First-principles data

cubic CSiO₄ (space group F-43m) by r2SCAN → shear modulus (Hill average) 76.98 GPa, Young's modulus (Hill average) 203.8 GPa, elastic constant C11 253.5 GPa, elastic constant C12 161.9 GPa, elastic constant C44 109.0 GPa
SrCaFeNbO6 (space group F-43m) by revTPSS (remark: doubtful: the run may have ended in a false, metastable or unconverged electronic or spin state) → density of states within about 0.2 eV of the Fermi level 0.496 states/eV per atom, spin polarisation near the Fermi level -33.64 %, largest spin moment on one atom 2.384 μB
RbYOSe (space group Pmm2) by PBE (remark: doubtful) → hole mass (harmonic mean over directions) 0.632 m_e
tetragonal Zr₂Au₂In (space group P4/mbm) by WC (remark: doubtful: it includes the strain energy of another functional's geometry) → energy of formation -0.55 eV per atom
trigonal CoAg (space group P3m1), -1.5% isotropic strain within the (0001) plane by r2SCAN → net moment 0.90 μB per atom
rhombohedral TaNb₃CN₃ (space group R3m) by LDA → theoretical band gap 0.00 eV
orthorhombic HfZr₃O₈ (space group Amm2), +0.5% isotropic strain within the (010) plane by PBE → mean electron mass 0.83 electron masses
tetragonal SnZn₃Te₄ (space group P4/mmm), external pressure of 2 GPa by PBE → density of states within about 0.2 eV of the Fermi level 0.309 states/eV per atom